Calculated properties

With r2SCAN, we obtain for iron at the copper position (FeCu) (11-fold site) in MgYSc₂Cu₄ (space group R3̄m) (substituted fraction x = 1/16) a density of states within about 0.4 eV of the Fermi level of 0.605 states/eV per atom. With PBEsol, we obtain for cadmium at the indium position (CdIn) (site 3 of 3) in NiIn₆ (space group P4/mmm) (substituted fraction x = 1/24) a density of states within about 0.4 eV of the Fermi level of 0.488 states/eV per atom. With PBEsol, we obtain for IrNiPd₄ (space group Amm2) a density of states within about 0.4 eV of the Fermi level of 1.673 states/eV per atom, a spin polarisation near the Fermi level of -26.06 %, a largest spin moment on one atom of 0.882 μB and an energy of mixing from IrNi5 and IrPd5 in the Amm2 structure of 33.24 meV/atom. Calculations on a neutral sulfur-on-arsenic antisite defect (SAs) in Mo₂AsS₂ (space group P1̄) (cell size N_atoms = 30) with LDA yield a density of states within about 0.4 eV of the Fermi level of 0.348 states/eV per atom. With PBEsol, we obtain for sulfur at the carbon position (S_C) in CV₂ (space group P3̄m1) (substituted fraction x = 1/9) a density of states within about 0.4 eV of the Fermi level of 0.634 states/eV per atom. With BLYP, we obtain for Zr₅Ir₃ (space group P6₃/mcm) a density of states within about 0.4 eV of the Fermi level of 0.869 states/eV per atom. Calculations on LiRuO₃ (space group C2/m) with PBEsol yield a density of states within about 0.4 eV of the Fermi level of 0.461 states/eV per atom. With HISS, we obtain for Pd₁₃Ni₂ (space group P1̄) a density of states within about 0.4 eV of the Fermi level of 0.407 states/eV per atom, a spin polarisation near the Fermi level of -58.83 % and a largest spin moment on one atom of 1.597 μB. Calculations on Se substituting for Te in kotulskite (PdTe) (space group P63/mmc) (1 in 16) with PBEsol yield a density of states within about 0.4 eV of the Fermi level of 0.517 states/eV per atom. Calculations on platinum at the iridium position (PtIr) (11-fold site) in Zr₂Ir₃In₂ (space group R3̄m) (doped with 8.33% platinum) with PBEsol yield a density of states within about 0.4 eV of the Fermi level of 0.362 states/eV per atom. Calculations on Ti₆CN₂O₃ (space group P1̄) with r2SCAN yield a density of states within about 0.4 eV of the Fermi level of 0.405 states/eV per atom. Calculations on bismuth at the nickel position (BiNi) in HfNi₂Si₂ (space group I4/mmm) (doped with 25% bismuth) with r2SCAN yield a density of states within about 0.4 eV of the Fermi level of 0.429 states/eV per atom. Calculations on TiCoPtAl (space group I4̄m2) with LDA (remark: doubtful: the average over energy may be far from the value at the Fermi level itself, and can even change the other way) yield a density of states within about 0.4 eV of the Fermi level of 0.643 states/eV per atom. Calculations on germanium at the gallium position (GeGa) (next to 1 Ga and 3 Pt) in Y₃PtGa₃ (space group P1̄) (substituted fraction x = 1/12) with optB88-vdW yield a density of states within about 0.4 eV of the Fermi level of 0.678 states/eV per atom. Calculations on zirconium at the tantalum position (ZrTa) (site 1 of 3) in Hf₃Ta₄NbC₈ (space group P2/m) (substituted fraction x = 1/8) with r2SCAN yield a density of states within about 0.4 eV of the Fermi level of 0.253 states/eV per atom. With r²SCAN+SOC, we obtain for a neutral arsenic interstitial (Asᵢ) in Ta₃MoAsP₃ (space group Amm2) (cell size N_atoms = 24) (remark: doubtful: the average over energy may be far from the value at the Fermi level itself, and can even change the other way) a density of states within about 0.4 eV of the Fermi level of 0.380 states/eV per atom. With PBEsol, we obtain for neutral interstitial hydrogen (Hᵢ) in NbPdGe (space group P6̄2m) (cell size N_atoms = 27) a density of states within about 0.4 eV of the Fermi level of 0.663 states/eV per atom. Calculations on a neutral copper-on-yttrium antisite defect (CuY) in Mg₂Y₂Cu (space group C2/c) (cell size N_atoms = 30) with SG4 yield a density of states within about 0.4 eV of the Fermi level of 0.848 states/eV per atom. Calculations on Si substituting for C (next to 3 Hf and 3 Zr) in Hf3ZrC2N2 (space group R3m) (1 in 8) with PBEsol yield a density of states within about 0.4 eV of the Fermi level of 0.245 states/eV per atom. With vdW-DF2, we obtain for Fe substituting for Cr in Hf2Mo3Cr (space group R-3m) (1 in 4) a density of states within about 0.4 eV of the Fermi level of 0.746 states/eV per atom, a spin polarisation near the Fermi level of 2.24 %, a net spin moment of the cell of 0.456 μB and a largest spin moment on one atom of 0.548 μB. With SOGGA, we obtain for chromium at the iron position (CrFe) (next to 9 Fe and 3 Ni) in FeCo₂Ni (space group P3m1) (doped with 16.7% chromium) a density of states within about 0.4 eV of the Fermi level of 1.113 states/eV per atom, a spin polarisation near the Fermi level of -46.21 %, a net spin moment of the cell of 34.93 μB and a largest spin moment on one atom of 2.462 μB. With r²SCAN+rVV10, we obtain for cabriite (Pd₂CuSn) a density of states within about 0.4 eV of the Fermi level of 0.439 states/eV per atom. With r2SCAN, we obtain for platinum at the rhodium position (PtRh) in IrRhZnAl (space group F4̄3m) (substituted fraction x = 1/8) a density of states within about 0.4 eV of the Fermi level of 0.247 states/eV per atom. With r²SCAN+SOC, we obtain for a neutral hafnium vacancy (VHf) in ScHfPt₄In₂ (space group P6̄m2) (cell size N_atoms = 32) a density of states within about 0.4 eV of the Fermi level of 0.486 states/eV per atom. With r2SCAN, we obtain for In₆Al₂N₅P₃ (space group Cm) a density of states within about 0.4 eV of the Fermi level of 0.028 states/eV per atom. Calculations on V₈Pd (space group I4/mmm) with PBEsol yield a density of states within about 0.4 eV of the Fermi level of 1.105 states/eV per atom. Calculations on Ta substituting for W (next to 6 Ti and 8 W) in Ti2W5 (space group R-3m) (2.86% Ta) with HSE06 yield a density of states within about 0.4 eV of the Fermi level of 0.689 states/eV per atom. With rVV10, we obtain for a neutral vanadium-on-titanium antisite defect (site 3 of 3) in HfTi₃VN₅ (space group Cm) (cell size N_atoms = 30) a density of states within about 0.4 eV of the Fermi level of 0.433 states/eV per atom. Calculations on a neutral gallium interstitial (Gaᵢ) in Ca₂ZnGa₆ (space group C2/m) (cell size N_atoms = 36) with SG4 yield a density of states within about 0.4 eV of the Fermi level of 0.321 states/eV per atom. Calculations on Zn substituting for Pt (site 2 of 3) in Pt3Al (space group P4/mbm) (1 in 24) with r²SCAN+D3(BJ)-ATM yield a density of states within about 0.4 eV of the Fermi level of 0.429 states/eV per atom. With PBEsol, we obtain for Zr₃MoRh₂ (space group P3̄m1) a density of states within about 0.4 eV of the Fermi level of 0.585 states/eV per atom. With HSE06, we obtain for Sn2Ge3 (space group C2) a density of states within about 0.4 eV of the Fermi level of 0.024 states/eV per atom.